First-principles data

According to r²SCAN+rVV10//rev-vdW-DF2, TaF5(ads) → TaF4(ads) + F(ads) on TaSi2(10-12) (Si termination, I precoverage 6.5 nm⁻²) (1.53 nm² surface supercell) (remark: the same calculation in rev-vdW-DF2 missed its lab check on clean surfaces' barriers; the search may have missed a lower arrangement of the layer) has an E_TS − E(gas-phase reactant) of 0.98 eV.